At the RPBE level, the (110) tetragonal ordered Hf$_{0.5}$Zr$_{0.5}$O$_2$ surface (space group I4$_1$/a) (7.1 Å film) shows an ionization potential (IP) of 5.56 eV.

According to PBE+D3(BJ), an atomically thin sheet of CdI2-type HfSe$_2$ (3 layers) has an ionization potential (IP) of 5.43 eV.

At the DFT (PBE) level, an atomically thin sheet of tungsten telluride (WTe$_2$) shows an ionization potential (IP) of 4.70 eV.

According to r2SCAN meta-GGA, the (11$\bar{2}$0) trigonal CdHgSeTe surface (space group P3m1) (11.4 Å film) has an ionization potential (IP) of 5.47 eV.

At the optB88-vdW level, the (010) double perovskite LiLa$_2$RuO$_6$ surface (11.6 Å film) (remark: not the ground state) shows an ionization potential (IP) of 5.14 eV.

At the BLYP level, the (001) rocksalt CaSe surface (space group Fm$\bar{3}$m) (8.9 Å film) shows an ionization potential (IP) of 4.55 eV.

According to DFT (PBEsol), the (11-20) surface of ferroelectric LiNbO3 (space group R3c) (5.1 Å film) has an ionization potential (IP) of 6.36 eV.

According to HSE06 hybrid DFT, an atomically thin sheet of monoclinic tin platinum sulfide (SnPtS$_4$) (space group C2/m) (3 layers) has an ionization potential (IP) of 6.63 eV.